Computed values

With r2SCAN meta-GGA, we obtain for a Co-on-Cu substitution (site 1 of 2) in Cu2SbTe3 (space group Cc) (1 in 12) a lattice constant a of 7.434 Å, a lattice constant b of 13.05 Å, a lattice constant c of 7.602 Å, a mean distance from the doped site to its 4 nearest neighbours of 2.415 Å and a change in volume per atom of -1.369 %.